crystal & case & functional & remark & electronic energy change from the isolated reactants to the product complex [kJ/mol] \\
\hline
reaction of the HF$_{2}$⁻ anion with Zr(OH)F$_{2}$–OZr(OH)$_{3}$ (model compound for ZrO$_{2}$) that cleaves the Zr–O linkage in water & 1 M etchant, 3 more waters treated explicitly, bond from the metal to the incoming group forms first & ωB97M-V/SMD//B3LYP-D4 & this method missed its lab check; includes the metal's uptake of water; the metal may hold too few waters; forms with a further bridge, which can be much lower, were left out & -227.5 \\
aqueous reaction of the HF$_{2}$⁻ ion with GeF$_{3}$-NHGe(OH)$_{3}$ (a model cluster for the oxidised surface of germanium nitride) that breaks the Ge–N bond & 3 additional explicit H₂O, etchant at 1 mol L⁻¹, associative reaction path & ωB97M-V/SMD//B3LYP-D4 & this method missed its lab check & -204.7 \\
the aqueous oxidation of the Ge-Si bond of Ge(OH)-Si at a corner of a ten-atom cage cut from silicon and capped with H, as on a (111) face, with Si elsewhere (a cluster model of SiGe) by H2O2 & 3 further explicit waters, etchant at 1 mol/L, multistep oxidation & ωB97M-V/SMD//B3LYP-D4 & this method missed its lab check & -470.3 \\
the aqueous cleavage of the Mo-O bond of MoO2(OH)-OMoO2OH (a cluster model of MoO3) by two HF & 3 further explicit waters, etchant at 1 mol/L, its parts already together, a path on which the metal first binds the new group & ωB97M-V/SMD//B3LYP-D4 & this method missed its lab check; includes the metal's uptake of water; the metal may hold too few waters; forms with a further bridge, which can be much lower, were left out & -105.0 \\